{"compound": "HfZrNb3CN4", "space_group": "Imm2", "method": "PBE", "remark": "doubtful: the cell and its end members may not have kept one structure", "energy of mixing from Zr2Nb3CN4 and Hf2Nb3CN4 in the Immm structure [meV/atom]": 0.382}